Simulation summary

Compound & System & Method & Remark & ¹⁷O quadrupolar coupling constant C_Q [MHz] \\
\hline
InGaZnO₄ (amorphous, low density, 4.75 g/cm³) & O atom (bonded to 2 In and 2 Zn; 3.48 Å from the defect) at an O vacancy (charge +2; the missing O was bonded to 3 In and 1 Ga; nearest metals In at 2.0 Å, Ga at 2.2 Å, In at 2.4 Å, In at 2.8 Å and Zn at 3.5 Å) & HSE06 on r2SCAN geometries & such values missed their lab check; a learned potential made the glass & 3.29 \\